Formula  Space group  Method  Result
trigonal In4NP2As  P3m1, #156  MACE-MPA-0 (machine-learned potential)  lowest optical phonon frequency at Γ (imaginary shown as negative) 20.55 1/cm
Hf2ZrTiO8  I-42m  DFT (PBEsol)  lowest optical phonon frequency at Γ (imaginary shown as negative) 65.85 1/cm; ε_∞ (isotropic average) 5.586; long-wavelength index of refraction (isotropic average) 2.364; birefringence (n_e − n_o) -0.132